Calculations on the (010) face of FeSbSe (P2_1/c) (6.0 Å film) with r2SCAN+rVV10 yield an ionization energy of 4.97 eV.
Calculations on the (100) face of Si2GeSn (P2/m) (13.3 Å film, hydrogen-capped) with HISS+SOC yield an ionization energy of 4.62 eV.
With GGA-PBEsol, we obtain for the (001) face of BaCuAs (P2_13) (6.6 Å film) an ionization energy of 2.82 eV.
With HSE, we obtain for the (11-20) face of YAgAl4Ge2 (R-3m) (6.3 Å film) an ionization energy of 4.16 eV.